formula, space group, case, functional, result
TaNbCN, P3m1, "+1% biaxial strain in the (0001) plane, other dimensions held", PBEsol, density of states within about 0.2 eV of the Fermi level 0.427 states/eV per atom; mean Fermi velocity 4.498 10⁵ m/s
Fe2PtPd, Cmmm, at 2 GPa, r2SCAN, density of states within about 0.2 eV of the Fermi level 0.577 states/eV per atom; mean Fermi velocity 4.863 10⁵ m/s; spin polarisation near the Fermi level -51.52 %; largest spin moment on one atom 3.167 μB
rock-salt ScS, Fm-3m, -, PBE, density of states within about 0.2 eV of the Fermi level 0.544 states/eV per atom; mean Fermi velocity 7.109 10⁵ m/s; shear modulus (Hill average) 52.71 GPa; Young's modulus (Hill average) 134.6 GPa; elastic constant C11 238.4 GPa; elastic constant C12 31.36 GPa
Hg2STe, R-3m, at 3 GPa, r2SCAN, density of states within about 0.2 eV of the Fermi level 0.460 states/eV per atom; mean Fermi velocity 6.190 10⁵ m/s
TiSSe, P-6m2, in the MoSSe lattice, PBE+D3(BJ), density of states within about 0.2 eV of the Fermi level 0.407 states/eV per atom
δ′-Ti2N, I41/amd, +2% biaxial strain parallel to (001), PBEsol, "density of states within about 0.2 eV of the Fermi level 0.468 states/eV per atom; energy relative to the unstrained cell 13.84 meV/atom; mean in-plane stress, positive in tension 8.616 GPa"
PdNi3, Fm-3m, -, PBE, density of states within about 0.2 eV of the Fermi level 1.556 states/eV per atom; mean Fermi velocity 2.420 10⁵ m/s; spin polarisation near the Fermi level -66.88 %; largest spin moment on one atom 0.663 μB
GaAuTe2, P-3m1, -, r2SCAN+rVV10, density of states within about 0.2 eV of the Fermi level 0.419 states/eV per atom; mean Fermi velocity 7.517 10⁵ m/s